Relaxed structures from a DFT study of C on Al's site at the threading mixed (a+c) dislocation in AlN (P63mc)

They can include metastable forms and reference structures, such as a clean host or a free molecule. Learned potentials proposed many of the starting structures, and made any amorphous part.

The defect in the dipole's cell (Al335CN336, charge +1), relaxed in r2SCAN:
672
Lattice="18.421 -18.8895 1.8583 18.7425 18.8895 -2.6399 0 0 9.9566" pbc="T T T"
N 22.891 11.655 -1.541
N 16.699 11.753 -1.491
N 19.824 11.701 -1.437
N 15.267 14.532 -1.407
Al 27.486 7.246 -1.327
N 18.445 14.428 -1.275
N 21.541 14.378 -1.294
Al 13.502 9.942 -1.159
Al 25.942 9.855 -1.234
Al 26.092 4.577 -1.007
Al 15.115 7.203 -1.004
Al 24.44 7.207 -1.05
Al 16.654 9.926 -0.954
Al 22.877 9.872 -0.989
Al 24.459 12.519 -1.009
Al 15.131 12.669 -0.964
N 20.363 17.101 -1.005
N 17.273 17.169 -1.013
Al 18.263 7.215 -0.886
Al 21.372 7.202 -0.902
Al 19.787 9.898 -0.896
Al 31.345 1.299 -0.798
Al 27.881 2.03 -0.791
Al 16.838 4.514 -0.798
Al 19.964 4.518 -0.764
Al 23.049 4.519 -0.828
Al 18.293 12.607 -0.814
Al 21.401 12.571 -0.829
Al 34.443 1.009 -0.725
Al 24.836 1.85 -0.664
Al 18.679 1.818 -0.574
Al 21.763 1.818 -0.595
Al 16.937 15.347 -0.64
Al 20.053 15.288 -0.6
Al 23.585 -0.88 -0.378
Al 26.651 -0.802 -0.395
N 31.874 4.859 -0.383
Al 33.39 3.765 -0.305
Al 18.882 18.018 -0.314
Al 25.459 -3.567 -0.108
Al 9.428 0.456 -0.083
N 30.401 -4.273 -0.031
Al 6.533 0.775 0.039
Al 3.468 0.867 0.034
N 7.091 4.417 -0.026
Al 28.653 -3.471 0.107
Al 27.195 -6.248 0.184
Al 13.179 -3.684 0.254
N 8.84 7.103 0.297
Al 5.424 3.536 0.371
Al 30.362 -6.13 0.54
N 10.372 4.27 0.474
N 29.103 4.598 0.458
N 10.413 9.922 0.455
Al 8.614 3.433 0.591
N 11.97 7.117 0.649
N 27.489 7.219 0.555
Al 11.776 -6.375 0.746
N 8.718 -4.671 0.653
Al 7.198 6.208 0.692
N 25.916 9.864 0.651
N 7.175 -7.282 0.816
N 24.436 7.202 0.837
N 13.525 9.948 0.758
N 32.605 -1.548 0.876
Al 30.657 3.699 0.862
N 26.101 4.549 0.876
N 15.131 7.192 0.909
N 22.86 9.882 0.904
N 24.416 12.55 0.879
N 15.151 12.684 0.946
Al 10.261 -9.012 1.036
Al 10.275 -3.882 1.027
N 13.681 4.408 0.963
Al 10.365 6.122 1.037
Al 29.072 6.374 1.019
N 18.275 7.208 1.018
N 21.377 7.198 0.994
N 16.665 9.929 0.954
N 19.783 9.904 1.004
Al 32.195 -3.397 1.066
N 31.292 1.571 1.09
N 27.905 1.961 1.094
N 16.86 4.493 1.111
N 19.984 4.504 1.137
N 23.064 4.505 1.065
Al 27.488 8.995 1.099
N 18.283 12.623 1.088
N 21.372 12.594 1.067
Al 8.746 -6.416 1.232
N 5.812 -4.58 1.17
N 34.437 1.06 1.186
N 24.86 1.824 1.232
Al 11.943 8.971 1.191
N 29.559 -0.54 1.296
N 12.497 1.605 1.327
N 15.605 1.759 1.317
N 18.703 1.799 1.328
N 21.789 1.801 1.305
Al 13.523 11.782 1.347
N 20.005 15.32 1.301
N 16.899 15.365 1.264
Al 13.56 6.255 1.415
Al 26.002 6.339 1.357
Al 24.416 8.98 1.398
N 7.779 -1.973 1.496
N 20.529 -0.909 1.539
N 23.614 -0.901 1.522
N 26.676 -0.839 1.5
Al 12.163 3.435 1.539
Al 27.674 3.752 1.463
Al 15.081 9.021 1.452
Al 22.908 11.65 1.547
N 4.705 -1.839 1.591
N 11.302 -1.343 1.631
N 14.345 -1.001 1.642
N 17.439 -0.921 1.576
Al 34.253 -0.773 1.56
N 33.309 3.861 1.613
Al 16.719 6.313 1.596
Al 19.845 6.311 1.639
Al 22.939 6.305 1.563
Al 18.224 9.014 1.578
Al 21.336 8.989 1.56
Al 16.691 11.73 1.576
Al 19.825 11.688 1.642
N 18.835 18.054 1.584
N 22.319 -14.386 1.693
N 19.207 -14.331 1.699
Al 7.376 -3.754 1.735
N 22.354 -3.618 1.739
Al 31.313 -0.46 1.698
Al 15.325 3.58 1.718
Al 24.633 3.634 1.659
Al 15.261 14.465 1.654
N 16.169 -14.231 1.831
N 19.25 -3.614 1.763
N 25.489 -3.593 1.8
N 9.404 0.488 1.781
Al 18.456 3.613 1.779
Al 21.558 3.611 1.761
Al 18.431 14.395 1.797
Al 21.53 14.356 1.789
Al 18.799 -17.97 1.891
N 20.94 -11.68 1.861
N 24.084 -11.732 1.922
N 22.557 -9.015 1.933
N 20.948 -6.314 1.882
N 24.074 -6.319 1.917
N 16.178 -3.635 1.878
N 6.543 0.814 1.93
N 3.487 0.895 1.935
Al 23.363 0.916 1.944
Al 26.443 0.991 1.873
Al 29.467 1.307 1.864
Al 33.01 2.076 1.927
N 17.849 -11.63 1.964
N 19.439 -8.985 1.964
N 17.85 -6.305 1.974
Al 4.38 -3.648 1.972
N 28.673 -3.476 2.001
Al 14.124 0.83 2.012
Al 17.196 0.896 1.995
Al 20.28 0.905 1.98
N 25.702 -9.024 2.054
N 27.225 -6.259 2.094
N 13.154 -3.762 2.121
Al 17.266 17.125 2.064
Al 20.342 17.075 2.072
Al 20.725 -15.297 2.186
Al 17.656 -15.25 2.243
N 16.352 -8.969 2.151
N 14.785 -6.34 2.214
Al 19.019 -1.802 2.215
Al 22.105 -1.802 2.189
Al 25.197 -1.767 2.196
Al 28.287 -1.642 2.18
Al 11.165 0.52 2.171
N 14.8 -11.573 2.305
Al 15.944 -1.824 2.292
Al 9.463 -1.467 2.327
Al 6.324 -1.02 2.269
Al 3.221 -0.925 2.312
N 5.445 3.57 2.278
Al 19.385 -12.576 2.433
Al 22.479 -12.616 2.411
Al 20.821 -4.505 2.384
Al 23.942 -4.498 2.403
Al 12.888 -1.972 2.404
Al 20.992 -9.899 2.509
N 13.279 -8.972 2.509
Al 19.414 -7.194 2.533
Al 22.514 -7.21 2.497
N 30.41 -6.127 2.463
Al 17.746 -4.503 2.465
Al 27.119 -4.417 2.545
N 8.627 3.435 2.481
Al 16.351 -12.52 2.647
Al 17.915 -9.869 2.628
Al 24.111 -9.929 2.551
Al 25.653 -7.196 2.599
N 11.723 -6.35 2.625
Al 8.176 1.595 2.638
Al 5.092 1.741 2.637
Al 2.003 1.803 2.627
N 7.226 6.227 2.601
Al 27.251 -9.947 2.746
Al 16.356 -7.193 2.714
Al 14.721 -4.547 2.674
N 30.484 3.669 2.652
N 11.739 -11.577 2.771
N 10.147 -3.675 2.797
Al 14.868 -9.826 2.933
N 10.217 -8.999 2.916
Al 28.803 -7.121 2.857
N 32.155 -3.4 2.946
Al 31.988 4.645 2.876
N 29.017 6.324 2.905
Al 7.095 4.376 3.036
N 10.422 6.125 2.96
N 27.445 8.962 2.982
Al 13.344 -12.381 3.141
Al 13.306 -7.201 3.053
N 8.692 -6.37 3.111
Al 11.706 -4.558 3.132
Al 30.433 -4.301 3.055
N 11.977 8.961 3.108
N 25.954 6.309 3.242
N 27.577 3.69 3.336
N 13.588 6.241 3.326
N 24.382 8.962 3.287
N 13.546 11.788 3.265
Al 11.798 -9.832 3.355
N 34.215 -0.755 3.441
N 12.143 3.447 3.431
Al 8.81 7.087 3.357
N 15.098 9.018 3.363
N 22.892 11.654 3.437
Al 10.266 -7.244 3.494
N 16.716 6.299 3.502
N 19.824 6.294 3.54
N 22.904 6.28 3.458
N 18.223 9.011 3.482
N 21.319 8.981 3.457
Al 10.385 9.909 3.516
N 16.706 11.74 3.486
N 19.827 11.698 3.541
N 7.279 -3.672 3.602
N 31.327 -0.403 3.555
N 15.304 3.559 3.625
N 24.574 3.594 3.553
Al 10.422 4.297 3.561
Al 29.182 4.566 3.618
Al 27.518 7.215 3.637
N 15.294 14.488 3.566
N 29.421 1.263 3.721
N 18.425 3.588 3.683
N 21.515 3.581 3.661
Al 11.951 7.123 3.709
Al 25.949 9.845 3.743
N 18.451 14.42 3.703
N 21.542 14.378 3.685
N 18.814 -17.94 3.799
Al 8.833 -4.628 3.771
N 23.316 0.877 3.845
N 26.393 0.944 3.772
N 33.01 2.097 3.797
Al 13.502 9.937 3.819
Al 7.223 -7.266 3.913
N 4.316 -3.606 3.864
Al 32.613 -1.609 3.897
N 14.098 0.796 3.908
N 17.161 0.863 3.895
N 20.238 0.871 3.881
Al 24.448 7.205 3.927
N 11.147 0.549 4.047
Al 13.657 4.45 4.023
Al 26.086 4.579 3.975
Al 15.115 7.201 3.974
Al 16.657 9.919 4.025
Al 22.879 9.871 3.989
Al 24.461 12.516 3.968
Al 15.14 12.647 4.017
N 17.269 17.148 3.967
N 20.358 17.103 3.975
N 20.737 -15.27 4.088
N 17.647 -15.22 4.138
N 18.979 -1.836 4.115
N 22.07 -1.835 4.09
N 25.171 -1.806 4.098
N 28.272 -1.694 4.076
Al 18.264 7.213 4.092
Al 21.374 7.201 4.076
Al 19.789 9.895 4.082
Al 21.402 12.57 4.149
N 15.904 -1.865 4.188
N 9.408 -1.372 4.227
N 6.267 -0.968 4.172
N 3.168 -0.883 4.212
Al 31.281 1.479 4.171
Al 27.842 2.017 4.212
Al 16.838 4.513 4.181
Al 19.963 4.518 4.214
Al 23.046 4.519 4.15
Al 18.296 12.601 4.163
N 19.376 -12.553 4.328
N 22.489 -12.592 4.313
Al 5.825 -4.602 4.266
N 20.792 -4.527 4.284
N 23.929 -4.519 4.31
N 12.871 -2.027 4.283
Al 34.432 0.993 4.265
Al 24.826 1.849 4.313
Al 16.939 15.33 4.337
N 20.984 -9.89 4.409
N 19.387 -7.203 4.429
N 22.506 -7.215 4.401
N 17.702 -4.533 4.359
Al 29.609 -0.492 4.368
Al 12.498 1.671 4.397
Al 15.588 1.789 4.391
Al 18.678 1.818 4.404
Al 21.76 1.819 4.384
Al 20.052 15.287 4.378
Al 17.338 -17.027 4.525
N 16.311 -12.486 4.519
N 17.887 -9.863 4.52
N 24.122 -9.922 4.459
N 25.665 -7.205 4.512
N 27.126 -4.447 4.462
N 8.125 1.657 4.53
N 1.958 1.843 4.529
N 5.05 1.787 4.538
N 16.307 -7.214 4.604
N 14.658 -4.588 4.558
Al 7.726 -2.044 4.593
Al 20.505 -0.891 4.615
Al 23.589 -0.881 4.599
Al 26.665 -0.807 4.574
N 27.28 -9.953 4.663
Al 4.676 -1.871 4.668
Al 11.273 -1.22 4.724
Al 14.332 -0.957 4.717
Al 17.422 -0.896 4.653
N 31.941 4.7 4.719
Al 18.87 18.018 4.664
Al 19.237 -14.367 4.775
Al 22.339 -14.416 4.765
N 14.814 -9.856 4.817
N 28.839 -7.134 4.776
Al 19.236 -3.596 4.842
Al 22.331 -3.601 4.813
Al 33.494 3.711 4.82
Al 16.186 -14.294 4.888
Al 20.953 -11.696 4.939
N 13.245 -7.24 4.936
Al 25.461 -3.569 4.87
Al 9.428 0.457 4.895
N 13.277 -12.477 4.983
Al 24.078 -11.747 4.991
Al 19.452 -8.984 5.046
Al 22.551 -9.015 5.008
Al 20.94 -6.302 4.96
Al 24.054 -6.307 4.99
N 11.62 -4.641 5.001
N 30.411 -4.283 4.956
Al 16.176 -3.608 4.963
Al 6.534 0.775 5.019
Al 3.47 0.866 5.016
N 7.092 4.417 4.951
Al 17.885 -11.652 5.058
Al 25.681 -9.027 5.121
Al 17.856 -6.292 5.06
Al 28.652 -3.469 5.077
N 11.757 -9.889 5.236
Al 27.195 -6.25 5.162
Al 13.178 -3.684 5.233
Al 16.387 -8.97 5.252
Al 14.807 -6.318 5.308
Al 5.426 3.536 5.349
N 8.84 7.103 5.275
Al 14.857 -11.617 5.399
N 10.211 -7.288 5.374
N 10.413 9.921 5.433
Al 30.361 -6.143 5.518
N 10.373 4.27 5.452
N 29.149 4.537 5.506
N 27.492 7.21 5.516
Al 13.329 -8.979 5.604
N 8.717 -4.671 5.633
Al 8.615 3.434 5.57
N 11.97 7.117 5.628
N 25.921 9.859 5.629
Al 11.773 -6.375 5.727
Al 7.198 6.208 5.67
N 13.524 9.948 5.736
N 7.177 -7.288 5.795
N 32.598 -1.627 5.794
N 24.44 7.2 5.816
Al 11.831 -11.628 5.892
Al 30.823 3.802 5.926
N 13.681 4.408 5.941
N 26.093 4.549 5.857
N 15.131 7.192 5.887
N 16.665 9.929 5.934
N 22.862 9.881 5.882
N 24.417 12.548 5.856
N 15.147 12.684 5.929
Al 10.267 -9.024 6.015
Al 10.273 -3.881 6.009
Al 32.193 -3.477 5.973
N 23.061 4.504 6.045
Al 10.365 6.123 6.016
Al 29.067 6.346 5.963
N 18.275 7.209 5.997
N 21.378 7.198 5.972
N 19.783 9.904 5.983
N 21.372 12.594 6.046
N 5.813 -4.582 6.148
N 27.89 1.925 6.093
N 31.182 1.897 6.055
N 16.859 4.493 6.089
N 19.983 4.504 6.115
Al 27.493 8.983 6.069
N 18.282 12.623 6.067
Al 8.746 -6.419 6.21
N 34.4 0.993 6.167
N 24.855 1.822 6.212
Al 11.942 8.971 6.17
N 16.891 15.363 6.244
N 29.588 -0.571 6.254
N 12.497 1.605 6.306
N 15.605 1.758 6.295
N 18.702 1.799 6.307
N 21.787 1.801 6.284
Al 26.008 6.338 6.335
Al 13.52 11.78 6.327
N 20.003 15.319 6.28
N 17.29 -16.99 6.424
Al 27.664 3.726 6.4
Al 13.56 6.255 6.393
Al 15.08 9.021 6.431
Al 24.418 8.979 6.375
N 7.778 -1.973 6.475
N 20.528 -0.91 6.517
N 23.612 -0.901 6.5
N 26.673 -0.843 6.473
Al 34.227 -0.814 6.525
Al 12.163 3.435 6.518
Al 22.94 6.304 6.54
Al 21.336 8.989 6.538
Al 22.909 11.649 6.524
N 4.704 -1.839 6.569
N 11.301 -1.345 6.61
N 14.345 -1.002 6.62
N 17.439 -0.922 6.554
Al 24.629 3.632 6.637
Al 16.719 6.313 6.575
Al 19.845 6.311 6.618
Al 18.224 9.014 6.557
Al 16.689 11.732 6.557
Al 19.824 11.689 6.62
Al 15.243 14.472 6.628
N 18.832 18.053 6.562
N 22.323 -14.385 6.668
N 19.218 -14.329 6.665
Al 7.376 -3.754 6.714
N 19.249 -3.616 6.742
N 22.354 -3.619 6.718
Al 15.325 3.579 6.697
Al 21.556 3.611 6.74
N 16.182 -14.24 6.758
N 20.939 -11.681 6.839
N 25.489 -3.595 6.779
Al 31.255 -0.866 6.776
N 9.404 0.489 6.759
Al 29.504 1.254 6.759
Al 18.455 3.612 6.758
Al 18.427 14.396 6.776
Al 21.529 14.356 6.767
Al 18.804 -17.975 6.887
N 24.084 -11.732 6.9
N 17.844 -11.636 6.948
N 19.437 -8.987 6.942
N 22.557 -9.016 6.912
N 20.947 -6.315 6.861
N 24.074 -6.32 6.896
N 16.177 -3.637 6.857
N 6.542 0.814 6.909
N 3.482 0.895 6.915
Al 23.36 0.915 6.923
Al 26.435 0.982 6.856
Al 32.985 2.079 6.91
N 25.702 -9.024 7.032
N 17.847 -6.31 6.955
Al 4.38 -3.648 6.95
N 28.673 -3.471 6.975
Al 14.124 0.83 6.991
Al 17.195 0.896 6.974
Al 20.278 0.905 6.959
Al 17.267 17.127 7.04
Al 20.34 17.075 7.049
N 16.347 -8.983 7.141
N 27.225 -6.259 7.072
N 13.153 -3.765 7.1
Al 11.165 0.52 7.15
Al 20.731 -15.295 7.163
Al 17.671 -15.241 7.216
N 14.785 -6.343 7.191
Al 19.018 -1.804 7.194
Al 22.104 -1.803 7.167
Al 25.192 -1.77 7.172
Al 28.263 -1.647 7.154
Al 6.322 -1.02 7.247
N 14.773 -11.616 7.289
Al 15.944 -1.826 7.27
Al 9.46 -1.462 7.304
Al 3.218 -0.925 7.29
N 5.452 3.571 7.257
Al 19.385 -12.579 7.412
Al 22.479 -12.616 7.389
N 30.408 -6.131 7.44
Al 17.744 -4.506 7.444
Al 20.82 -4.506 7.362
Al 23.941 -4.5 7.381
Al 12.887 -1.974 7.382
Al 20.991 -9.9 7.488
Al 24.111 -9.929 7.529
N 13.285 -8.978 7.485
Al 19.412 -7.197 7.512
Al 22.513 -7.21 7.475
Al 27.118 -4.418 7.522
N 8.63 3.436 7.46
Al 16.34 -12.543 7.613
Al 17.913 -9.876 7.609
Al 25.653 -7.196 7.577
N 11.726 -6.356 7.605
Al 8.176 1.595 7.617
Al 5.089 1.742 7.615
Al 1.993 1.806 7.602
N 7.228 6.228 7.579
Al 27.251 -9.947 7.724
Al 16.351 -7.203 7.695
Al 14.721 -4.551 7.652
N 30.726 4.154 7.743
N 11.797 -11.627 7.792
Al 28.802 -7.122 7.837
N 10.149 -3.681 7.779
N 28.956 6.38 7.848
Al 14.853 -9.866 7.906
N 10.229 -9.017 7.895
N 32.137 -3.398 7.88
N 10.422 6.125 7.938
Al 13.309 -7.21 8.03
Al 30.429 -4.304 8.031
Al 7.097 4.376 8.015
N 27.438 8.977 7.959
Al 13.349 -12.553 8.122
N 8.696 -6.378 8.089
Al 11.707 -4.564 8.111
N 11.977 8.963 8.086
C 31.564 5.026 8.228
N 25.948 6.31 8.225
N 13.544 11.795 8.244
Al 11.815 -9.858 8.312
N 27.594 3.689 8.272
N 13.588 6.242 8.304
Al 8.811 7.088 8.336
N 15.097 9.021 8.342
N 24.38 8.963 8.265
N 34.203 -0.761 8.424
N 12.144 3.447 8.409
N 22.901 6.279 8.435
N 21.317 8.982 8.435
Al 10.271 -7.256 8.467
N 24.582 3.594 8.531
Al 10.422 4.296 8.539
N 16.716 6.3 8.48
N 19.823 6.295 8.518
N 18.221 9.015 8.46
Al 10.385 9.911 8.495
N 7.28 -3.675 8.58
N 31.294 -0.521 8.558
N 15.304 3.56 8.603
N 21.517 3.58 8.639
Al 29.084 4.679 8.577
Al 8.834 -4.633 8.748
N 29.502 1.319 8.656
N 18.425 3.588 8.662
Al 11.952 7.124 8.688
N 18.799 -17.941 8.786
N 4.316 -3.607 8.843
N 23.323 0.879 8.823
N 26.418 0.952 8.755
N 32.967 2.075 8.798
Al 7.225 -7.27 8.89
N 14.099 0.796 8.886
N 17.162 0.862 8.873
N 20.24 0.871 8.859
N 28.25 -1.68 9.043
Al 32.652 -1.635 8.953
N 11.147 0.549 9.025
Al 13.658 4.45 9.002
N 20.757 -15.268 9.066
N 17.712 -15.207 9.109
N 18.978 -1.838 9.094
N 22.068 -1.834 9.068
N 25.166 -1.802 9.074
N 6.268 -0.97 9.15
N 14.831 -15.182 9.243
Al 5.826 -4.604 9.244
N 15.903 -1.866 9.167
N 9.408 -1.372 9.204
N 3.167 -0.883 9.191
N 19.382 -12.552 9.309
N 22.492 -12.591 9.292
N 17.699 -4.539 9.338
N 20.791 -4.528 9.262
N 23.928 -4.518 9.289
N 12.871 -2.027 9.262
N 20.984 -9.888 9.387
N 24.122 -9.921 9.437
N 19.385 -7.205 9.408
N 22.505 -7.215 9.379
N 27.125 -4.442 9.439
Al 29.556 -0.479 9.388
Al 12.498 1.671 9.375
Al 15.588 1.79 9.369
Al 17.293 -17.006 9.475
N 16.304 -12.501 9.501
N 17.883 -9.868 9.499
N 25.665 -7.204 9.491
N 14.658 -4.591 9.536
N 8.125 1.657 9.508
N 1.956 1.845 9.503
N 5.049 1.787 9.515
N 27.281 -9.952 9.641
N 16.299 -7.229 9.584
Al 7.727 -2.046 9.571
Al 4.676 -1.871 9.646
Al 17.421 -0.897 9.631
Al 20.504 -0.892 9.594
Al 22.347 -14.416 9.745
Al 11.273 -1.219 9.702
Al 14.332 -0.957 9.695
Al 19.261 -14.366 9.757
N 14.784 -9.917 9.795
N 28.839 -7.131 9.755
Al 19.234 -3.599 9.82
Al 22.33 -3.601 9.791
Al 16.231 -14.313 9.897
Al 20.956 -11.694 9.918
N 13.249 -7.248 9.915
Al 20.938 -6.303 9.938
Al 16.175 -3.609 9.942
Al 17.883 -11.657 10.031
Al 24.08 -11.746 9.969
Al 19.448 -8.986 10.024
Al 22.551 -9.014 9.986
Al 17.851 -6.3 10.038
Al 24.054 -6.306 9.969
N 11.624 -4.643 9.979
N 13.229 -12.697 10.149
Al 25.681 -9.026 10.1
N 11.761 -9.881 10.195
Al 16.37 -8.993 10.221
N 10.213 -7.285 10.348
Al 14.806 -6.32 10.288
Al 14.861 -11.674 10.41
Al 13.329 -8.985 10.585
Al 11.733 -11.575 10.876
N 17.283 -16.982 11.384
